MnRuIr2 (space group P4/mmm)
functional: r2SCAN meta-GGA
largest spin moment within a sphere: 3.28 μB

Ba2SrMg9 (space group R-3m)
functional: r2SCAN meta-GGA
states at the Fermi level per eV per atom of its element (Ba 5d): 1.34
states at the Fermi level per eV per atom of its element (Sr 4d): 1.21